ωB97M-V/SMD//B3LYP-D4 gives the aqueous cleavage of the Si-O bond of SiF3-OSiH3 (a cluster model of SiO2) by water (2 further explicit waters, in pure water, associative path) (remark: this method missed its lab check; the change with temperature is unreliable) an activation free energy at 80 °C (largest rise from the reactants or any earlier minimum) of 41.4 kJ/mol, a log10(k_Eyring/s⁻¹) per bond at 80 °C in pure water of 6.7, an activation free energy at 160 °C (largest rise from the reactants or any earlier minimum) of 55.5 kJ/mol and a log10(k_Eyring/s⁻¹) per bond at 160 °C in pure water of 6.3. ωB97M-V/SMD//B3LYP-D4 predicts that the reaction of the F⁻ anion with Sn(OH)3–OSn(OH)3 (model compound for SnO2) that cleaves the Sn–O linkage in water (plus 4 explicit H2O, etchant conc. 1 M, route beginning with attachment of the incoming group to the metal) (remark: this method missed its lab check; the change with temperature is unreliable; the metal has fewer neighbors than in many solids, so may react far more easily than its film; the metal may hold too few waters; ωB97M-V's barriers on metals are below measured ones; forms with a further bridge, which can be much lower, were left out) has an activation free energy at 80 °C (largest rise from the reactants or any earlier minimum) of 56.8 kJ/mol and a lg(k/s⁻¹) per bond from Eyring theory at 80 °C and c(etchant) = 1 mol/L of 4.5. ωB97M-V/SMD//B3LYP-D4 predicts that HF-mediated Si–O bond scission in the SiO2 model cluster Si(OH)F2-OSiH3 in water (no extra explicit waters, [etchant] = 1 mol/L, by an associative mechanism) (remark: this method missed its lab check; the change with temperature is unreliable) has an activation free energy at 80 °C (largest rise from the reactants or any earlier minimum) of 101.5 kJ/mol and a lg(k/s⁻¹) per bond from Eyring theory at 80 °C and c(etchant) = 1 mol/L of -2.1. ωB97M-V/SMD//B3LYP-D4 predicts that B–O bond cleavage in B(OH)F-OSi(OH)3 (a borosilicate glass cluster model) by H2F3⁻ in aqueous solution (3 added explicit waters, c(etchant) = 1 mol/L, along the associative path) (remark: this method missed its lab check; the change with temperature is unreliable; rough, as its top isn't a saddle) has a Gibbs energy of activation at 80 °C taken as the largest increase from the reactants or any preceding minimum on or off the reaction path of 39.0 kJ/mol and a lg(k/s⁻¹) per bond from Eyring theory at 80 °C and c(etchant) = 1 mol/L of 7.1. ωB97M-V/SMD//B3LYP-D4 predicts that the aqueous cleavage of the Si-P bond of SiH2(OH)-PH2 (a cluster model of phosphorus-doped silicon) by HF2⁻ with NH4⁺ (associative reaction path, 1 M etchant as a preformed complex, 3 added explicit waters) (remark: this method missed its lab check; the change with temperature is unreliable) has an activation free energy at 80 °C (largest rise from the reactants or any earlier minimum) of 68.5 kJ/mol and a common logarithm of the transition-state theory (TST) rate per bond per second with 1 molar pre-associated etchant at 80 °C of 2.7. ωB97M-V/SMD//B3LYP-D4 gives the reaction of the F⁻ anion with MoO2(OH)–OMoO2OH (model compound for MoO3) that cleaves the Mo–O linkage in water (no extra explicit waters, [etchant] = 1 mol/L, route where the incoming group first coordinates the metal) (remark: this method missed its lab check; the change with temperature is unreliable; the vibrations don't confirm a saddle; the metal has fewer neighbors than in many solids, so may react far more easily than its film; the metal may hold too few waters; with so few waters the barrier may be far off; ωB97M-V's barriers on metals are below measured ones; forms with a further bridge, which can be much lower, were left out) an activation free energy at 80 °C (largest rise from the reactants or any earlier minimum) of 23.2 kJ/mol and a lg(k/s⁻¹) per bond from Eyring theory at 80 °C and c(etchant) = 1 mol/L of 9.4. ωB97M-V/SMD//B3LYP-D4 predicts that the Si(CH3)(NH2)2-NHSiH3 + 2 HF reaction (aqueous, Si-N cleavage, SiCN cluster model) (associative reaction path, 1 M etchant as a preformed complex, 3 added explicit waters) (remark: this method missed its lab check; the change with temperature is unreliable; probably overstates the barrier, as another protonated group would leave first; ωB97M-V's Si-N barriers are far below those from measured etch rates) has an activation free energy at 80 °C (largest rise from the reactants or any earlier minimum) of 43.0 kJ/mol and a common logarithm of the transition-state theory (TST) rate per bond per second with 1 molar pre-associated etchant at 80 °C of 6.5. ωB97M-V/SMD//B3LYP-D4 predicts that HF2⁻ attack on a MoO2(OH)-OMoO2OH cluster representing MoO3 with Mo–O bond rupture in aqueous medium (plus 2 explicit H2O, etchant conc. 1 M, route beginning with attachment of the incoming group to the metal) (remark: this method missed its lab check; the change with temperature is unreliable; the metal has fewer neighbors than in many solids, so may react far more easily than its film; the metal may hold too few waters; ωB97M-V's barriers on metals are below measured ones; forms with a further bridge, which can be much lower, were left out) has an activation free energy at 80 °C (largest rise from the reactants or any earlier minimum) of 28.5 kJ/mol and a lg(k/s⁻¹) per bond from Eyring theory at 80 °C and c(etchant) = 1 mol/L of 8.6. ωB97M-V/SMD//B3LYP-D4 predicts that the splitting of the silicon model compound Si(OH)3-SiH2F at the Si-Si bond by the OH⁻ anion in water (3 added explicit waters, c(etchant) = 1 mol/L, along the associative path) (remark: this method missed its lab check; the change with temperature is unreliable) has an activation free energy at 80 °C (largest rise from the reactants or any earlier minimum) of 46.6 kJ/mol and a lg(k/s⁻¹) per bond from Eyring theory at 80 °C and c(etchant) = 1 mol/L of 6.0. ωB97M-V/SMD//B3LYP-D4 gives the aqueous cleavage of the Si-O bond of SiF3-OHf(OH)3 (a cluster model of a silicate of Hf) by HF (3 further explicit waters, etchant at 1 mol/L, associative path) (remark: this method missed its lab check; the change with temperature is unreliable; the metal has fewer neighbors than in many solids, so may react far more easily than its film; the metal may hold too few waters; forms with a further bridge, which can be much lower, were left out) an activation free energy at 80 °C (largest rise from the reactants or any earlier minimum) of 44.3 kJ/mol and a lg(k/s⁻¹) per bond from Eyring theory at 80 °C and c(etchant) = 1 mol/L of 6.3. ωB97M-V/SMD//B3LYP-D4 predicts that water attack on cluster-modeled AlAs (Al(OH)2(H2O)-AsH2) with Al-As bond rupture in aqueous solution (3 extra explicit H2O, pure water, hydrolysis reaction) (remark: this method missed its lab check; the change with temperature is unreliable; the metal has fewer neighbors than in many solids, so may react far more easily than its film; the metal may hold too few waters; ωB97M-V's barriers on metals are below measured ones) has an activation free energy at 80 °C (largest rise from the reactants or any earlier minimum) of 37.4 kJ/mol, a log10(k_Eyring/s⁻¹) per bond at 80 °C in pure water of 7.3, an activation free energy at 160 °C (largest rise from the reactants or any earlier minimum) of 49.5 kJ/mol and a log10(k_Eyring/s⁻¹) per bond at 160 °C in pure water of 7.0. ωB97M-V/SMD//B3LYP-D4 predicts that the aqueous cleavage of the Mo-N bond of MoO2(OH)-NHMoO2OH (a cluster model of the oxidised surface of a nitride of Mo) by HF2⁻ (3 further explicit waters, etchant at 1 mol/L, a path on which the metal first binds the new group) (remark: this method missed its lab check; the change with temperature is unreliable; another path, with a much lower barrier, may be taken instead; the metal has fewer neighbors than in many solids, so may react far more easily than its film; the metal may hold too few waters; ωB97M-V's barriers on metals are below measured ones; forms with a further bridge, which can be much lower, were left out) has an activation free energy at 80 °C (largest rise from the reactants or any earlier minimum) of 21.6 kJ/mol and a lg(k/s⁻¹) per bond from Eyring theory at 80 °C and c(etchant) = 1 mol/L of 9.7.